DFT results

| Crystal | Space group | Functional | Result |
|---|---|---|---|
| K3PdIn3O8 | R-3m | DFT (r2SCAN) | electrons per atom (filled shells, In 5p) 0.7; band centre from the valence band top (filled shells, In 5p) -2.89 eV; electrons per atom (filled shells, O 2p) 5.0; band centre from the valence band top (filled shells, O 2p) -2.06 eV |
| La3Ag2Al | P4/mmm | DFT (r2SCAN) | electrons per atom (filled shells, La 5d) 2.3; band centre from the Fermi level (filled shells, La 5d) -1.79 eV; electrons per atom (filled shells, La 4f) 0.1; band centre from the Fermi level (filled shells, La 4f) -1.36 eV; electrons per atom (filled shells, Ag 4d) 9.7; band centre from the Fermi level (filled shells, Ag 4d) -5.10 eV |